VN (P-6m2), nickel impurity atoms dissolved, element-rich limits at μ_i = μ_i(pure element) or where a vacancy formation energy reaches zero, other compounds neglected | optB86b-vdW on r²SCAN geometries (remark: the same calculation in r2SCAN missed its lab check; this route is in doubt) | equilibrium activation energy of diffusion by N vacancies, from its most stable site (V-rich) 4.32 eV | equilibrium activation energy of diffusion by N vacancies, from its most stable site (N-rich) 12.52 eV
ZrN (Fm-3m), gallium impurity atoms dissolved, element-rich limits at μ_i = μ_i(pure element) or where a vacancy formation energy reaches zero, other compounds neglected | PBEsol on r²SCAN geometries (remark: the same calculation in r2SCAN missed its lab check) | equilibrium activation energy of diffusion by N vacancies, from its most stable site (Zr-rich) 3.03 eV | equilibrium activation energy of diffusion by N vacancies, from its most stable site (N-rich) 11.03 eV
NbN (P-6m2), germanium impurity atoms dissolved, element-rich limits at μ_i = μ_i(pure element) or where a vacancy formation energy reaches zero, other compounds neglected | optB86b-vdW on r²SCAN geometries (remark: the same calculation in r2SCAN missed its lab check; this route is in doubt) | equilibrium activation energy of diffusion by N vacancies, from its most stable site (Nb-rich) 5.23 eV | equilibrium activation energy of diffusion by N vacancies, from its most stable site (N-rich) 12.56 eV